| formula | system | functional | maximum guest harmonic frequency in the rigid-sheet approximation [cm-1] | harmonic frequency of the adsorbate's 2nd highest mode (frozen substrate) [cm-1] | ω_harm of the guest (3rd highest mode, frozen sheet) [cm-1] | 4th highest harmonic wavenumber of the guest species (membrane atoms fixed) [cm-1] | 5th highest harmonic wavenumber of the guest species (membrane atoms fixed) [cm-1] | imaginary frequency along the reaction coordinate with the sheet fixed [cm-1] |
|---|---|---|---|---|---|---|---|---|
| one H2 molecule on free-standing monolayer h-BN with a four-atom hole (one N and its three neighbours) whose 6 rim atoms each carry one H | at the transition state for passing through | r²SCAN+rVV10 | 4457 | 744 | 611 | 288 | 132 | 291 |